Calculated properties

Compound & Space group & Method & Remark & Result \\
\hline
WO(P2O7) & C2/m & r2SCAN+rVV10 & - & effective mass of electrons in the layer plane 0.86 m0; electron density-of-states effective mass 3.1 m0; CB effective density of states at 300 K 1.4e+20 cm^-3; spacing of the two lowest CBs 0.01 eV; effective mass (holes) 8.0 m0; intralayer hole effective mass 5.4 m0 \\
Rh$_5$Ga$_2$Ge & Pbam, No. 55 & DFT-r2SCAN & - & R at λ = 450 nm 59 %; R at λ = 550 nm 62 %; R at λ = 633 nm 61 %; R at λ = 650 nm 61 % \\
PtCu$_5$ & Cm, No. 8 & DFT-r2SCAN & - & ε′(633 nm) -11; dielectric loss factor ε″ at 633 nm wavelength 20 \\
Zn2WMoO6 & P21/c & r2SCAN+U shifted to the HSE06 gap & - & theoretical onset energy in excess of the band gap E$_g$ 0.51 eV; direct absorption edge (α = 10 μm⁻¹) 2.23 eV; absorption coefficient at 589 nm from direct transitions 5.2 per μm; theoretical maximum power conversion efficiency of a 0.5 μm thick solar cell from direct absorption 20.5 % \\
Ag$_2$InGeS$_4$ & I$\bar{4}$, No. 82 & DFT-r2SCAN & - & avg. Bader charge (Ag) 0.43 e; avg. Bader charge (In) 1.31 e; avg. Bader charge (Ge) 1.09 e; avg. Bader charge (S) -0.81 e \\
C$_{14}$H$_{14}$Cl$_2$CuN$_2$O & P2$_1$, No. 4 & r2SCAN+rVV10 shifted to the HSE06 gap & - & refractive index n along [010] at λ = 589 nm 1.64; index of refraction for 589 nm light polarized perpendicular to the bc-plane 1.88; refractive index n in the crystallographic c direction at λ = 589 nm 1.97 \\
rhombohedral AlAu$_6$Ba$_2$Bi & R$\bar{3}$m, No. 166 & DFT-r2SCAN & - & enthalpy of formation -0.60 eV atom⁻¹ \\
WCuAl$_2$ & Cmmm, No. 65 & DFT-r2SCAN & metallic, and in good metals electrons carry most of the heat & bulk-to-shear modulus ratio 2.35; longitudinal wave velocity 5.52 km/s; transverse acoustic velocity 2.88 km/s; Debye-averaged speed of sound 3.22 km/s; Debye characteristic temperature 394 K; κ$_{min}$ 1.1 W/m-K \\
NaBe$_2$In$_3$F$_8$ & P$\bar{3}$m1, No. 164 & DFT-HSE06 & - & theoretical smallest direct band-gap energy E$_g$,dir 3.93 eV; theoretical SOC-corrected band gap 3.86 eV \\
YSc3Ag2 & Pmc21 & DFT-r2SCAN & - & enthalpy of formation -0.19 eV atom⁻¹ \\
C$_8$H$_{18}$Cl$_6$N$_{10}$P$_6$ & P$\bar{1}$, No. 2 & r2SCAN+rVV10 & - & avg. Bader charge (C) 0.24 e; avg. Bader charge (H) 0.05 e; avg. Bader charge (P) 3.49 e; avg. Bader charge (N) -1.99 e; avg. Bader charge (Cl) -0.63 e \\
K$_2$SeI$_6$ & I4/m, No. 87 & r2SCAN+rVV10 & - & electron effective mass 0.62 m0 \\